Computed values

compound, system, method, remark, isotropic ¹⁷O hyperfine coupling a [MHz], axial ¹⁷O hyperfine coupling b (A∥ = a + 2b) [MHz]
c-indium oxide, "point defect Na_{In}, charge -1, spin 1/2, on the In site with 6 O at a mean 2.18 Å, about C1 symmetry, nucleus: O with 3 In at 2.16 to 2.40 Å and 1 Na at 2.48 Å, with the most spin", r2SCAN on HSE06 geometries, this charge is never the stable one; in a test radical the isotropic part was over 25% off the all-electron value, -81.4, -107